Computed values

According to HSE06, the (10-10) surface of Sc3PtGa5 (P-62m) (5.7 Å film) (remark: doubtful: it includes the strain energy of another functional's geometry) has a surface energy of 1.7 J m-2. At the PBEsol level, Pt substituting for Ni (next to 3 Sb) in La2Ni2SbP (P-6m2) (1 in 8) shows an energy of substitution of -0.5 eV. At the PET-OMAD-S (machine-learned potential) level, As2 Ga6 N1 Sb3 (Pm) shows a formation enthalpy of -0.1 eV per atom. At the r²SCAN+D3(BJ) level, P substituting for Se (6-fold site) in Sb10Se3 (R-3m) (1 in 12) shows a density of states N(E) averaged over approximately E_F ± 0.4 eV of 0.130 states/eV per atom.